Crystal & Space group & Functional & Volume [Å³/atom] \\
\hline
Ba2ZrMoO6 & P4/mmm, #123 & HSE & 14.0 \\